Simulation summary

crystal	system	theory	remark	¹⁷O NMR quadrupolar coupling parameter C_Q [MHz]
amorphous InGaZnO4 of low density (4.75 g/cm³)	O atom (bonded to 2 In and 1 Ga; 3.54 Å from the defect) at interstitial H (charge -1; as a hydroxyl; nearest metals Ga at 2.5 Å, Zn at 2.5 Å, Ga at 2.9 Å, Zn at 2.9 Å and Zn at 3.2 Å)	HSE06 on r2SCAN geometries	such values missed their lab check; a learned potential made the glass; metals trap two of the electrons, and in HSE06 such forms are almost never as stable as charge +1; includes a lasting rearrangement of the glass	5.02